compound, space group, functional, result
Cu2Mn3F10, P1, r²SCAN+U, "largest atom-resolved magnetic moment 4.19 μ_B; J_s 0.82 T; lowest energy among non-FM spin configurations, referenced to FM -46 meV per magnetic atom"
magnesium hydroxybromide (Mg(OH)Br), P63mc, DFT (PBE), average volume per atom 14.8 Å³/atom